rev-vdW-DF2 run on bare Co(0001), ordered monolayer of the thiol C12H23F3S (R-SH → RS* + ½ H2, R = 12,12,12-trifluorododecyl), 3.81 molecules per nm², 1 per cell (remark: not checked against measurements; uncertain by about 0.2 μB) finished: change in the ferromagnetic slab's spin magnetic moment on monolayer formation = -0.6 μB per molecule